DFT results

Mo5Al3 (I4/mcm), at 4 GPa / r2SCAN / mean density of states in a window of roughly ±0.4 eV centred on E_F 0.564 states/eV per atom
tetragonal Mn3Ni (I4/mmm, tetragonal) / LDA / mean density of states in a window of roughly ±0.2 eV centred on E_F 0.957 states/eV per atom / spin polarization around the Fermi energy 20.93 % / largest local magnetic moment (spin contribution) 1.245 μB
orthorhombic InAl2Sb3 (Imm2, orthorhombic), +1.5% shear strain between [010] and [100] / LDA (remark: without LO-TO splitting) / highest optical phonon frequency at Γ 316 cm⁻¹
orthorhombic GaAl5As6 (Pmm2, orthorhombic), at 1 GPa / GFN1-xTB (tight binding) / volume 21.7 Å3/atom
Fe2Si8As3P5 (P1), P1 order with 42% unlike pairs / PBEsol / ΔE relative to the P1 ordered structure (58% unlike pairs) 0.889 meV/atom
orthorhombic Ti6Nb3FeIr2 (Cmmm, orthorhombic) / r2SCAN / mean density of states in a window of roughly ±0.4 eV centred on E_F 0.855 states/eV per atom / spin polarization around the Fermi energy 5.33 % / largest local magnetic moment (spin contribution) 1.625 μB
monoclinic GeSbSe (C2/m, monoclinic) / B3PW91 / computed direct band gap 1.564 eV
Zn7S5SeTe (R3m), +0.5% uniaxial strain along [0001] / r2SCAN / volume 21.3 Å3/atom
orthorhombic Ti2NbMoS8 (Pmm2, orthorhombic) / r2SCAN+rVV10 / mean density of states in a window of roughly ±0.4 eV centred on E_F 0.376 states/eV per atom
cubic Nb3Ir (Pm-3n, cubic) / LAK / E_f -0.55 eV per atom
LiSmCu2P2 (P-3m1) / PBEsol / magnetic moment per atom 0.88 μ_B/atom
monoclinic Mg2Cd2TeSe3 (Pm, monoclinic) / r2SCAN / electron effective mass 0.16 m_e
orthorhombic Hf3Ga5 (Pmmm, orthorhombic) / r2SCAN / E_f -0.47 eV per atom
orthorhombic YPb2 (Cmcm, orthorhombic) / AM05 / mean density of states in a window of roughly ±0.2 eV centred on E_F 0.505 states/eV per atom
rhombohedral Mg2La2Pt3 (R-3m, rhombohedral) / PBEsol / E_f -0.80 eV per atom
AuSi4 (Ccce) / r2SCAN / volume 16.3 Å3/atom
rhombohedral Mg4Hg3Se3Te4 (R3m, rhombohedral) / r2SCAN / direction-averaged hole mass m_h (harmonic mean) 0.198 m_e
monoclinic Ag2ZnCl4 (C2, monoclinic) / HSE06 / computed band gap 3.74 eV
hexagonal Pd3Sn (P63/mmc, hexagonal) / r2SCAN / mean density of states in a window of roughly ±0.2 eV centred on E_F 0.329 states/eV per atom
Li2CdSiSe2Te2 (Fmm2) / PBEsol (remark: doubtful) / electron effective mass 0.24 m_e
Sc2GaAlN4 (I-4), +1.5% uniaxial strain along [110] / PBEsol / computed band gap 2.73 eV
trigonal Ta3Nb2CrC6 (P3m1, trigonal), -1.5% uniaxial strain along [1-100] / PBEsol / mean density of states in a window of roughly ±0.4 eV centred on E_F 0.403 states/eV per atom / spin polarization around the Fermi energy 16.21 % / largest local magnetic moment (spin contribution) 1.606 μB / E(ε) − E(0) 3.675 meV/atom / uniaxial stress (tension positive) -7.279 GPa
HfSnO4 (C2/m) / PBEsol / electron effective mass 0.56 m_e
orthorhombic CdHg3STe3 (Amm2, orthorhombic) / PBEsol / volume 32.1 Å3/atom
tetragonal In2GaBSb4 (I-42m, tetragonal) / HSE06 / computed direct band gap 0.253 eV
monoclinic YAgCd (C2/m, monoclinic) / HSE06 (remark: doubtful: it relaxed to a cell whose proportions differ from the given one's by over 8%) / lowest Γ-point phonon frequency excluding acoustic modes (imaginary reported as negative) 56.30 cm⁻¹
monoclinic Ga2Si2S5O (Cm, monoclinic) / PBEsol / lowest Γ-point phonon frequency excluding acoustic modes (imaginary reported as negative) 67.20 cm⁻¹
orthorhombic YPdGeSi (Cmcm, orthorhombic) / r2SCAN / mean density of states in a window of roughly ±0.2 eV centred on E_F 0.279 states/eV per atom
trigonal Hf2TaSnS8 (P3m1, trigonal) / LDA / E_f -1.42 eV per atom
delafossite AgAlO2 (R-3m), -0.75% uniaxial strain along [11-20] / HLE16 / strong-absorption onset (α = 10 μm⁻¹) 3.747 eV / spectral reflectance at 589 nm 12.52 % / real refractive index (589 nm) 2.095 / k at 589 nm 0.000 / real refractive index (193 nm) 1.241 / k at 193 nm 1.034
orthorhombic Mg2HgZnSeTe3 (Amm2, orthorhombic) / r2SCAN / total-energy difference E − E(ordered Pmm2) -22.31 meV/atom
ZrSiTe (zirconium silicon telluride), ultrathin sheet, +3% uniaxial strain along a shortest lattice vector / HSE03 / vacuum work function 5.21 eV